| compound | symmetry | system | theory | result |
|---|---|---|---|---|
| IrRh3 | P4/mmm | - | PET-OMat-S (machine-learned potential) | formation energy from the elements -0.01 eV per atom |
| Ni₂Si₂Zr | I4/mmm, tetragonal | pressure: 10 GPa | SCAN | density of electronic states g(E) within roughly 0.2 eV on either side of the Fermi level 0.550 states/eV per atom |
| MnTiF₆ (manganese fluorotitanate) | Fm3̄m, cubic | - | HSE06 | wavenumber of the lowest-lying optical phonon at the Brillouin zone centre (negative if imaginary) 14.49 cm^-1 |
| IrSbZr | F4̄3m, cubic | - | r2SCAN+D3(BJ)+SOC | hole effective mass (harmonic mean over directions) 0.319 mₑ |
| rhombohedral nickel(III) fluoride | R3̄c, rhombohedral | - | rMS-RPBEl | V/N 11.7 Å³/atom |
| InV₂ | I4/mmm, tetragonal | - | PBEsol | compression modulus 147 GPa |
| ZnZr₅ | P4/mmm, tetragonal | - | r2SCAN | electrical resistivity at 300 K 79.0 uOhm cm |
| GaN | R3m | -0.8% biaxial strain in the (0001) plane | PBEsol | strain energy E_s 2.009 meV/atom; mean biaxial stress (tension positive) -3.582 GPa |